r²SCAN run on PtAl2 (Fm-3m), fluorite-type structure, in biaxial tension in (111), equal strains in the plane, free along its normal (remark: past the first instability in r2SCAN) finished: volume change (at 8% biaxial strain) = 8.9 %, volume change (at 10% biaxial strain) = 11.4 %, volume change (at 12% biaxial strain) = 14.2 %, volume change (at 14% biaxial strain) = 17.0 %, volume change (at 16% biaxial strain) = 20.0 %, volume change (at 18% biaxial strain) = 23.0 %
r²SCAN run on AlAs (F-43m), under a constant hydrostatic pressure of 8 GPa, in tension along [100], other stresses relaxed, stress and strain counted from the hydrostatic state (remark: past the first instability in r2SCAN) finished: volume change (at 22.5% tensile strain) = 8.2 %, volume change (at 25% tensile strain) = 9.5 %, volume change (at 27.5% tensile strain) = 10.8 %, volume change (at 30% tensile strain) = 11.1 %, volume change (at 32.5% tensile strain) = 10.8 %, volume change (at 35% tensile strain) = 8.7 %
r²SCAN run on GaSb (F-43m), in hydrostatic tension finished: volume change (at 12% mean linear strain) = 40.5 %, volume change (at 14% mean linear strain) = 48.2 %, volume change (at 16% mean linear strain) = 56.1 %, volume change (at 18% mean linear strain) = 64.3 %
r²SCAN run on AlN (P6_3mc), periodically ordered alloy containing 1 Sn_Al per 8 Al lattice sites, wurtzite, neutral Al7SnN8 cell (Cm), pulled along [0001] with lateral and shear stresses relaxed to zero (remark: the cell distorts with no load, and only one orientation of that was followed) finished: volume change (at 11.9% tensile strain) = 8.6 %, volume change (at 12.5% tensile strain) = 9.2 %
r²SCAN run on TaSi2 (P6_222), C40 phase, pure shear stress on the (0001) plane in the [-12-10] direction finished: volume change (at 1.4% shear strain) = 0.0 %, volume change (at 3.5% shear strain) = 0.0 %, volume change (at 7% shear strain) = 0.1 %, volume change (at 10.5% shear strain) = 0.2 %, volume change (at 14% shear strain) = 0.5 %, volume change (at 17.5% shear strain) = 0.8 %
r²SCAN run on CoSi (P2_13), B20 structure, uniaxial tension along [111] finished: volume change (at 1% tensile strain) = 0.5 %, volume change (at 2.5% tensile strain) = 1.2 %, volume change (at 5% tensile strain) = 2.4 %, volume change (at 7.5% tensile strain) = 3.6 %, volume change (at 10% tensile strain) = 4.8 %, volume change (at 12.5% tensile strain) = 5.9 %
r²SCAN run on Mo (Im-3m), periodically ordered alloy containing 1 Se_Mo per 16 Mo lattice sites, charge-neutral Mo15Se cell with Pm-3m symmetry, uniaxial tensile loading along [100], all other stress components relaxed to zero finished: volume change (at 1% tensile strain) = 0.4 %, volume change (at 2.5% tensile strain) = 1.0 %, volume change (at 5% tensile strain) = 2.0 %, volume change (at 7.5% tensile strain) = 3.0 %, volume change (at 10% tensile strain) = 3.8 %, volume change (at 12.5% tensile strain) = 4.4 %
r²SCAN run on ZrC (Fm-3m), tensile loading in the [100] direction, uniaxial stress state (remark: past the first instability in r2SCAN) finished: volume change (at 25% tensile strain) = 18.3 %, volume change (at 27.5% tensile strain) = 20.2 %
r²SCAN run on Nb (Im-3m), in shear on (112) along [11-1], other stresses relaxed finished: volume change (at 1.4% shear strain) = 0.0 %, volume change (at 3.5% shear strain) = 0.0 %
r²SCAN run on RhSi (P2_13), B20 structure, shear on the (001) plane in the [010] direction, all other stress components relaxed to zero finished: volume change (at 1.4% shear strain) = 0.0 %, volume change (at 3.5% shear strain) = 0.1 %, volume change (at 7% shear strain) = 0.2 %, volume change (at 10.5% shear strain) = 0.5 %, volume change (at 12.2% shear strain) = 0.7 %, volume change (at 14% shear strain) = 0.9 %
GGA-PBEsol run on Co (P6_3/mmc), biaxial tension, εxx = εyy, σzz = 0, z ⊥ (0001) finished: volume change (at 0.8% biaxial strain) = 1.2 %, volume change (at 2% biaxial strain) = 2.9 %, volume change (at 4% biaxial strain) = 5.8 %, volume change (at 6% biaxial strain) = 8.6 %, volume change (at 8% biaxial strain) = 11.3 %, volume change (at 10% biaxial strain) = 13.7 %
r2SCAN+rVV10 run on P (Cmce), orthorhombic black phosphorus, a < c < b setting, relaxed uniaxial [001] tension finished: volume change (at 1% tensile strain) = 0.9 %, volume change (at 2.5% tensile strain) = 2.2 %, volume change (at 5% tensile strain) = 4.5 %, volume change (at 7.5% tensile strain) = 6.8 %, volume change (at 10% tensile strain) = 9.0 %, volume change (at 12.5% tensile strain) = 11.2 %
r²SCAN run on Ge (Fd-3m), periodically ordered alloy containing 1 Si_Ge per 16 Ge lattice sites, cell formula Ge15Si, SG R3m, charge 0, tensile axis [111], other σij = 0 finished: volume change (at 1% tensile strain) = 0.6 %, volume change (at 2.5% tensile strain) = 1.8 %, volume change (at 5% tensile strain) = 3.7 %, volume change (at 7.5% tensile strain) = 5.7 %, volume change (at 10% tensile strain) = 7.8 %, volume change (at 12.5% tensile strain) = 10.1 %
r²SCAN run on BAs (F-43m), under a constant hydrostatic tension of 2 GPa, in tension along [100], other stresses relaxed, stress and strain counted from the hydrostatic state finished: volume change (at 1% tensile strain) = 0.7 %, volume change (at 2.5% tensile strain) = 1.7 %, volume change (at 5% tensile strain) = 3.6 %, volume change (at 7.5% tensile strain) = 5.5 %, volume change (at 10% tensile strain) = 7.7 %, volume change (at 12.5% tensile strain) = 9.9 %